At the PBEsol level, the (010) surface of VNbS4 in Cmmm (16.6 Å film) shows an electronic DOS in a window of about ±0.2 eV centered on the Fermi energy of 0.614 states/eV per atom. According to LDA, a (110)-oriented ordered Hf₀.₅Ti₀.₅Si₂ surface in F222 (8.5 Å film) has an E_vac − EF of 4.3 eV. According to PBEsol, a (101̄1) slab of Ba₂N (dibarium nitride) in R3̄m (6.7 Å film) has an E_vac − EF of 2.2 eV. According to rev-vdW-DF2, Bi(Ta) (next to 6 Te) in TaSeTe in P6̄m2 (1 in 8) has an electronic DOS in a window of about ±0.4 eV centered on the Fermi energy of 0.665 states/eV per atom.